DFT results

Ge (Fd-3m), P on Ge's site at the coherent twin boundary on (111), charge +1 by r2SCAN (VASP) → phosphorus Bader net charge at the nearest site to the fault plane -0.6 e, minimum P–Ge separation for the site nearest the fault plane 2.430 Å, distance of the P atom from its nominal position when occupying the site nearest the fault plane 0.01 Å, Q_Bader(P), far from the fault -0.6 e, shortest P–Ge bond length far from the fault 2.431 Å, P off-site displacement (far from the fault plane) 0.00 Å
RuAl (Pm-3m), P trapped at a vacancy of Ru, 7 Ru and 4 Al around P, with one Al hop giving V_Al + Al_Ru by r2SCAN meta-GGA → P Bader charge -0.31 e, P Bader volume 12.6 Å3
beta-Si3N4, P_Si, charge -1, atom: P with 3 N at 1.72 to 1.77 Å, part of the defect by r2SCAN meta-GGA → ground-state partial charge on phosphorus from Bader analysis 1.98 e
interstitial P in amorphous Ta36Si14N50, inserted into the largest voids, then relaxed, average over sites by r2SCAN meta-GGA (remark: a learned potential made the glass) → QB(P) at the TS of the lowest-Ea hop -0.58 e, Bader volume of P at the saddle point of the lowest-barrier hop 19.1 Å3, magnetic moment of P at the easiest hop's saddle 0.0 μ_B, nearest-neighbour distance of P at the saddle point of the lowest-barrier hop 2.01 Å
ZnTe (F-43m), P on Te's site at the coherent twin boundary on (111), ortho-twin, in the -1 charge state by r2SCAN meta-GGA → phosphorus Bader net charge at the nearest site to the fault plane -0.88 e, nearest-neighbor distance of P on the site nearest the fault plane 2.322 Å, Q_Bader(P), far from the fault -0.88 e, shortest bond length of P in the bulk-like region away from the fault 2.321 Å
zincblende InP (F-43m), O_i, charge 0, atom: P with 1 O at 1.58 Å and 3 In at 2.53 to 2.55 Å, 1.6 Å from the defect by r2SCAN meta-GGA → ground-state partial charge on phosphorus from Bader analysis 0.41 e, shift in the QTAIM atomic charge of P from its value in the defect-free crystal 1.23 e
α-cristobalite SiO2(101) with 4.9 single silanols per nm², P atom (in F4P; bonded to 4 F, and to O of the surface) of reacted PF5 (split into F4HOP (with OH from the slab, with no bond to the surface) and F (on Si)), coverage 0.61 per nm² by r2SCAN on r2SCAN+rVV10 geometries (remark: other products may be lower) → Bader effective charge of phosphorus in the ground state 3.86 e, P Bader charge (core-hole state, incl. hole charge) 3.71 e, increase in the adsorbate's Bader electron population with the core hole (an overestimate of the charge transfer) 0.36
zincblende GaAs (F-43m), P_Ga, charge +2, atom: P with 4 As at 2.38 Å, part of the defect by r2SCAN meta-GGA → ground-state partial charge on phosphorus from Bader analysis -0.13 e
TiSi2 (Fddd), P on Si's site at the stacking fault on (001), with a shift of 1/4[110], axes b < a < c by r2SCAN meta-GGA → phosphorus Bader net charge at the nearest site to the fault plane -1.16 e, nearest-neighbor distance of P on the site nearest the fault plane 2.519 Å, Q_Bader(P), far from the fault -1.16 e, shortest bond length of P in the bulk-like region away from the fault 2.498 Å, defect relaxation volume away from the fault, in the bulk-like region -1.7 Å3
p(2×2) asymmetric-dimer reconstruction of clean Si(100), P atom (bonded to 3 Cl, and to Si of the surface) of intact adsorbed PCl3, adsorbed at an areal density of 0.85/nm² by r2SCAN on r2SCAN+rVV10 geometries (remark: at best metastable, as a reacted form is lower) → Bader effective charge of phosphorus in the ground state 1.41 e
wurtzite GaN (P6_3mc), P_N-Ga_i pair, charge +1, atom: P with 5 Ga at 2.24 to 2.32 Å, part of the defect by r2SCAN meta-GGA → ground-state partial charge on phosphorus from Bader analysis -1.11 e
2H-WSe2 (P63/mmc), P on Se's site next to interstitial H, 2H polytype, at the measured lattice, charge 0, atom: P with 1 H at 1.41 Å, 3 W at 2.38 Å and 1 Se at 3.05 Å, part of the defect by r2SCAN meta-GGA → ground-state partial charge on phosphorus from Bader analysis 0.02 e
AlN (P6_3mc), cleavage through a sheet of P on N sites in the (10-10) plane, wurtzite phase, P areal density 1.62 nm⁻² (1 per 4 in-plane primitive cells), neutral supercell, cleavage plane between atomic layers separated by 1.79 Å, mixed Al/N termination on each side, P in the uncleaved crystal by r2SCAN meta-GGA → P Bader charge -2.28 e, d_min(P-Al) 2.184 Å, length increase ΔL perpendicular to the sheet 0.13 Å
P on W's site in amorphous W2N, mean over sites by r2SCAN meta-GGA (remark: a learned potential made the glass) → q_Bader(P) -0.99 e, Bader volume of P 15.7 Å3, μ(P) 0.0 μ_B, distance between P and the closest atom 2.42 Å
pristine NiAl(110), P atom (bonded to 3 H, and to Ni of the surface) of intact adsorbed PH3, adsorbed at an areal density of 1.08/nm² by r2SCAN on r2SCAN+rVV10 geometries → Bader effective charge of phosphorus in the ground state 1.54 e, P Bader charge (core-hole state, incl. hole charge) 0.21 e, increase in the adsorbate's Bader electron population with the core hole (an overestimate of the charge transfer) 0.76
cubic GaP, P_Ga, charge 0, atom: P with 3 Ga at 2.32 Å, 2.2 Å from the defect by r2SCAN meta-GGA → ground-state partial charge on phosphorus from Bader analysis -0.76 e, shift in the QTAIM atomic charge of P from its value in the defect-free crystal 0.04 e